LDA run on Ru₂CuAl₃ (space group Cmmm, No. 65), under 7.5 GPa pressure finished: calculated electronic band gap = 0.00 eV
LDA run on zinc oxide (ZnO) (space group F4̄3m, No. 216), ε_[110] = -1.6%, uniaxial finished: lowest optical phonon frequency at Γ (imaginary shown as negative) = 399.6 1/cm